Simulation summary

Crystal, Symmetry, System, Functional, Result, experimental value
ZrIrNiAl, "F-43m, cubic", "Zn_Al defect, 1 in 8", DFT (r2SCAN), density of states within about 0.4 eV of the Fermi level 0.620 states/eV per atom, -
MgCdZn6O8, Pm, "S substituting for O (site 5 of 8), 1 in 16", SevenNet-l3i5 (machine-learned potential), substitution energy 1.88 eV, -
Ag6GaAl, "P4/mmm, tetragonal", -, hybrid DFT (HSE06), density of states within about 0.4 eV of the Fermi level 0.255 states/eV per atom, -
MoPd12Sn3, "P4/mmm, tetragonal", -, DFT (LDA), density of states within about 0.4 eV of the Fermi level 0.544 states/eV per atom; spin polarisation near the Fermi level 8.68 %; largest spin moment on one atom 0.528 μB, -
LaRhIn, "P-62m, hexagonal", -, r2SCAN+D3(BJ), calculated band gap 0.00 eV, -
purple plague (AuAl2), "Fm-3m, cubic", -, rev-vdW-DF2, density of states within about 0.4 eV of the Fermi level 0.304 states/eV per atom, -
wurtzite MgTe, -, "Sn_Mg defect, 1 in 24", r2SCANh, calculated widest gap near the Fermi level 2.480 eV; calculated gap between filled and empty levels 2.480 eV, "undoped MgTe (β, wurtzite, P63mc): band gap 3.49 eV (direct)"
ZnIn8, "I4/mmm, tetragonal", "(101) surface, 8.2 Å film", DFT-PBEsol, surface energy 0.45 J/m2, -